Computed values

| compound | symmetry | functional | result |
|---|---|---|---|
| LaAs₂O₄Br | P4/mmm | LDA | wavenumber of the lowest-lying optical phonon at the Brillouin zone centre (negative if imaginary) -220.1 1/cm |
| CdPb₃Se₂STe | Cm | vdW-DF3-opt1 | CBM effective mass 0.34 m_e |